First-principles data

- O4SnZn2 [Cmmm]: DFT-PBEsol E_form -1.57 eV/atom
- HfSbSe4 [C2/m]: r²SCAN-L (remark: doubtful: it includes the strain energy of another functional's geometry) E_form -0.81 eV/atom
- Al2NP [Pmc21]: DFT (r2SCAN) E_form -0.98 eV/atom
- RaS4Sr3 [Cmmm]: GAM E_form -1.77 eV/atom
- Br2O4Pb2SnTe [Amm2]: hybrid DFT (HSE06) E_form -1.11 eV/atom
- FeGaMn2 [Fm-3m]: SOGGA (remark: doubtful: it includes the strain energy of another functional's geometry) E_form -0.04 eV/atom
- Cs2F4Hg [I4/mmm]: r²SCAN-L (remark: doubtful: it includes the strain energy of another functional's geometry) E_form -2.32 eV/atom
- CaRb2Se4Sn2 [C2/m]: hybrid DFT (HSE06) E_form -1.14 eV/atom
- Ba4SrPbCa2Se6S2 [P1]: DFT (r2SCAN) E_form -2.14 eV/atom
- Al2H2Sr [P-3m1]: DFT (r2SCAN) (remark: doubtful: it includes the strain energy of another functional's geometry) E_form -0.36 eV/atom
- Zr4AuAg [P4/mmm]: r²SCAN+rVV10+SOC (remark: doubtful: it includes the strain energy of another functional's geometry) E_form -0.29 eV/atom
- As2C2HfTa3 [P3m1]: r²SCAN+SOC (remark: doubtful: it includes the strain energy of another functional's geometry) E_form -0.83 eV/atom